Calculated properties

A Cl atom (bonded to Mo, and to Hf of the surface; accepting an H bond from N) of intact adsorbed MoO2Cl2 on aminated (001) surface of monoclinic HfO₂ with 3.8 bridging NH₂ and 3.8 bridging OH groups per nm² (coverage = 0.95/nm2) was studied in HSE06 ΔSCF on r2SCAN+rVV10 geometries (remark: its lab check passed, but had no case like this; the surface is metastable, as it has a lower form), where its Cl 2p3/2 core ionization energy (relative to the vacuum level of the surface with no adsorbate, calibrated using one experimental peak) equals 202.82 eV.